| Crystal | System | Theory | Remark | Result |
|---|---|---|---|---|
| bare TiN(100) | reaction Et2S → C4H9S* + H* (by C-H scission, with the H going to the surface's N; Et2S = diethyl sulfide), 1.16 nm² cell, gas at 10 Pa | transition-state theory on rev-vdW-DF2//r2SCAN+rVV10 | this method missed its lab check on sticking probabilities; with estimated vibrations | log10(k/s⁻¹) from the adsorbed state at 250 °C 3.5 |
| amorphous SiO2 with 4.1 OH per nm² | reaction [C2H3O2]* + Ru(EtCp)(dmpd) → dmpd* + [C2H3O2]Ru(EtCp) (Ru(EtCp)(dmpd) = (2,4-dimethylpentadienyl)(ethylcyclopentadienyl)ruthenium) at a full inhibitor layer of acetic acid (bound by AcOH + OH* → C2H3O2* + H2O; 3.4 per nm²), less one molecule per cell,, 1.45 nm² cell, gas at 10 Pa | transition-state theory on rev-vdW-DF2//r2SCAN+rVV10 | not checked against measurements; a higher saddle may lie on the way; from a constrained structure, not a true saddle; one patch of a glass that a learned potential made; the slab has a lower form; with estimated vibrations | log10(k/s⁻¹) from the adsorbed state at 250 °C -27.5 |
| a-Al2O3 (7.2 OH/nm²) | reaction O-H* + MoO2Br2 → O-MoOBr2(OH)*, surface cell area 1.11 nm², p = 10 Pa | transition-state theory on ωB97M-V//r2SCAN+rVV10 | r2SCAN+rVV10 missed its lab check on sticking probabilities; includes a surface proton's move; one patch of a glass that a learned potential made; the slab has a lower form; with estimated vibrations | log10(k/s⁻¹) from the adsorbed state at 250 °C 2.5 |
| bare W(110) | reaction Hf(NMe2)4 → Hf(NMe2)3* + NMe2* (Hf(NMe2)4 = tetrakis(dimethylamido)hafnium) at a full inhibitor layer of acetic acid (bound by AcOH → C2H3O2* + ½ H2; 7.4 per nm²), 1.48 nm² cell, gas at 10 Pa | transition-state theory on optB88-vdW//r2SCAN+rVV10 | not checked against measurements; from a constrained structure, not a true saddle; the inhibitors move aside, over an unknown barrier; with estimated vibrations | log10(k/s⁻¹) from the adsorbed state at 250 °C -55.0 |
| amorphous HfO2 with 6.7 OH per nm² | reaction O-H* + Hf(NEtMe)4 → O-Hf(NEtMe)3* + HNEtMe (Hf(NEtMe)4 = tetrakis(ethylmethylamido)hafnium) at a full inhibitor layer of aniline (bound by aniline + OH* → C6H6N* + H2O; 4.2 per nm²), less one molecule per cell,, 1.19 nm² cell, gas at 10 Pa | transition-state theory on optB88-vdW//r2SCAN+rVV10 | not checked against measurements; a surface atom is drawn up, over an unknown barrier; an unconfirmed saddle; crowded by its periodic images; one patch of a glass that a learned potential made; with estimated vibrations | log10(k/s⁻¹) from the adsorbed state at 250 °C 3.5 |
| clean (110) facet of Mo | reaction MoCl5 → MoCl4* + Cl* at a full inhibitor layer of 1,3-dimethylimidazol-2-ylidene (bound by IMe → C5H7N2* + ½ H2; 2.6 per nm²), less one molecule per cell,, surface cell area 1.54 nm², p = 10 Pa | transition-state theory on optB88-vdW//r2SCAN+rVV10 | not checked against measurements; with estimated vibrations | log10(k/s⁻¹) from the adsorbed state at 400 °C 12.5 |
| amorphous Si3N4, surface groups: 4.3 NH2/nm² + 4.3 NH/nm² | reaction [C2H3O2]* + Hf(MeCp)2Me(OMe) → Me* + [C2H3O2]Hf(MeCp)2(OMe) (Hf(MeCp)2Me(OMe) = methoxo(methyl)bis(methylcyclopentadienyl)hafnium) at a full inhibitor layer of acetic acid (bound by AcOH + NH2* → C2H3O2* + NH3; 4.3 per nm²), surface cell area 1.16 nm², p = 10 Pa | transition-state theory on HSE06-D3(BJ)//r2SCAN+rVV10 | not checked against measurements; an unconfirmed saddle; its edge-sharing tetrahedra may be unusually reactive; one patch of a glass that a learned potential made; the slab has a lower form; with estimated vibrations | log10(k/s⁻¹) from the adsorbed state at 250 °C -17.4 |
| amorphous MoO3 with 4.1 OH per nm² (a model of molybdenum's native oxide) | reaction Hacac → acac* + H* (by O-H scission; Hacac = acetylacetone (enol)), 1.46 nm² cell, gas at 10 Pa | transition-state theory on optB88-vdW//r2SCAN+rVV10 | r2SCAN+rVV10 missed its lab check on sticking probabilities; a structure isn't fully relaxed; one patch of a glass that a learned potential made; with estimated vibrations | log10(k/s⁻¹) from the adsorbed state at 250 °C 9.2 |
| amorphous TiO2 with 4.1 OH per nm² | reaction C5H13O2Si* + H2O → C5H14O3Si + H* at a full inhibitor layer of trimethoxy(propyl)silane (bound by Si(nPr)(OMe)3 + H* → SiC5H13O2* + CH4O; 2.0 per nm²), 1.46 nm² cell, gas at 10 Pa | transition-state theory on optB88-vdW//r2SCAN+rVV10 | r2SCAN+rVV10 missed its lab check on layers' densities and losses; one patch of a glass that a learned potential made; the reference surface relaxed to a lower form | log10(k/s⁻¹) from the adsorbed state at 250 °C -2.7 |
| Si(100)-(2×1), with one H on each dimer atom | reaction Si-H* + HfCp(NMe2)3 → Si-NMe2* + HfH(C5H5)(NMe2)2 (HfCp(NMe2)3 = (cyclopentadienyl)tris(dimethylamido)hafnium), 1.18 nm² cell, gas at 10 Pa | transition-state theory on ωB97M-V//r2SCAN+rVV10 | r2SCAN+rVV10 missed its lab check on sticking probabilities; a lower path may exist; with estimated vibrations | log10(k/s⁻¹) from the adsorbed state at 250 °C 1.4 |
| amorphous InGaZnO4 with 6.9 OH per nm² | reaction O-[C3H9Si]* + HfCl4 → O-HfCl3* + [C3H9Si]Cl at a full inhibitor layer of (dimethylamino)trimethylsilane (bound by SiMe3(NMe2) + H* → SiC3H9* + C2H7N; 3.4 per nm²), less one molecule per cell,, 1.16 nm² cell, gas at 10 Pa | transition-state theory on HSE06-D3(BJ)//r2SCAN+rVV10 | not checked against measurements; one patch of a glass that a learned potential made; the slab has a lower form; with estimated vibrations | log10(k/s⁻¹) from the adsorbed state at 250 °C 0.6 |
| bare Co(0001) | reaction Hf(NMe2)4 → Hf(NMe2)3* + NMe2* (Hf(NMe2)4 = tetrakis(dimethylamido)hafnium) at a full inhibitor layer of 3-hexyne (bound by hexyne → C6H9* + ½ H2; 3.4 per nm²), less one molecule per cell,, 1.47 nm² cell, gas at 10 Pa | transition-state theory on optB88-vdW//r2SCAN+rVV10 | not checked against measurements; from a constrained structure, not a true saddle; with estimated vibrations | log10(k/s⁻¹) from the adsorbed state at 250 °C -12.0 |
| clean (0001) facet of Ru | reaction HfCp(NMe2)3 → Hf(C5H5)(NMe2)2* + NMe2* (HfCp(NMe2)3 = (cyclopentadienyl)tris(dimethylamido)hafnium) at a full inhibitor layer of trimethylamine (bound by NMe3 → C3H8N* + ½ H2; 3.2 per nm²), surface cell area 1.57 nm², p = 10 Pa | transition-state theory on optB88-vdW//r2SCAN+rVV10 | not checked against measurements; from a constrained structure, not a true saddle; the inhibitors move aside, over an unknown barrier; with estimated vibrations | log10(k/s⁻¹) from the adsorbed state at 250 °C -15.8 |
| amorphous WO3 with 4.1 OH per nm² (a model of tungsten's native oxide), carrying the product of O-H* + MoO2Cl2 → O-MoO2Cl* + HCl | reaction MoO2Cl* + H2 → (MoO2Cl·H2)* (with its H-H bond parted), surface cell area 1.46 nm², p = 10 Pa | transition-state theory on HSE06-D3(BJ)//r2SCAN+rVV10 | not checked against measurements; a spin crossing wasn't calculated; one patch of a glass that a learned potential made; the path was followed in a higher electronic state; the precursor's own reaction is doubtful; with estimated vibrations | log10(k/s⁻¹) from the adsorbed state at 250 °C -6.8 |
| clean (111) facet of Pt | reaction Mo(cht)(CO)3 → Mo(cht)(CO)2* + CO* (Mo(cht)(CO)3 = tricarbonyl(cycloheptatriene)molybdenum), surface cell area 1.07 nm², p = 10 Pa | transition-state theory on optB88-vdW//r2SCAN+rVV10 | r2SCAN+rVV10 missed its lab check on sticking probabilities; a lower, reacted state exists; crowded by its periodic images; its electronic state is in doubt; the adsorbed molecule has a nearly broken bond | log10(k/s⁻¹) from the adsorbed state at 250 °C 8.1 |
| amorphous Ta2O5 with 4.7 OH per nm² | reaction HfCl4 → HfCl3* + Cl*, 1.27 nm² cell, gas at 10 Pa | transition-state theory on optB88-vdW//r2SCAN+rVV10 | r2SCAN+rVV10 missed its lab check on sticking probabilities; an unconfirmed saddle; one patch of a glass that a learned potential made; the slab has a lower form; with estimated vibrations | log10(k/s⁻¹) from the adsorbed state at 250 °C 6.9 |